Ru4RhAl5 (No. 123) / PET-OMat-S (machine-learned potential) / lowest optical phonon at the zone centre (negative if imaginary) 81.61 cm⁻¹
Ba2IrNiO6 (No. 225) / HSE06 hybrid DFT / energy of formation -1.79 eV per atom
Li2SrSiS4 (No. 121) / PET-MAD-S 1.6 (machine-learned potential) (remark: without LO-TO splitting) / top optical phonon 509 cm⁻¹
RhAl5 (No. 123) / r2SCAN meta-GGA / volume 15.2 Å³ per atom
B4PAs2Sb (R3m), -0.5% biaxial strain in the (11-20) plane / DFT (PBEsol) / volume 14.0 Å³ per atom
SrScAgS3 (Cmcm), on the lattice of SrScAgSe3 / DFT (PBEsol) (remark: without LO-TO splitting) / top optical phonon 284 cm⁻¹
Ta3W2Ru (Cmm2) / r²SCAN+rVV10 / volume 16.3 Å³ per atom
TaNb5S6 (No. 162), +3% biaxial strain in the (0001) plane / r²SCAN+SOC / volume 16.1 Å³ per atom
magnesium orthosilicate (No. 227), +3% uniaxial strain along [111], other dimensions held / PBEsol+D3(BJ) / theoretical band gap 4.50 eV [measured: unstrained Mg2SiO4 (forsterite, Pnma): optical gap 7.5 eV (single crystal, onset of absorption, possibly excitonic, band gap may be higher, optical transmission)]
cubic manganese hexafluorozirconate, +1% biaxial strain in the (001) plane, other dimensions held / r2SCAN meta-GGA / net moment 0.62 μB per atom
YGaN2 (No. 115), -0.5% uniaxial strain along [100] / HSE06 hybrid DFT / theoretical smallest direct gap 2.910 eV
MgCd5Se4Te2 (P31m) / r2SCAN meta-GGA / density 5.262 g/cm³ / mean distance to the nearest neighbour 2.662 Å / lattice constant a 7.648 Å / lattice constant c 7.211 Å / mean distance from the Cd site to its 4 nearest neighbours 2.727 Å